Computed values

crystal & symmetry & system & theory & result \\
\hline
MgB(11$\bar{2}$0) slab & R$\bar{3}$m & 6.2 Å thick film & DFT-r2SCAN & surface energy γ 1.66 J m⁻² \\
Ti$_{5}$Ge$_{3}$ & P6$_{3}$/mcm & Na-for-Ti substitution (NaTi) (8-fold site), site fraction 1/20 & DFT-r2SCAN & electronic density of states near the Fermi level (within about 0.4 eV) 0.693 states/eV per atom \\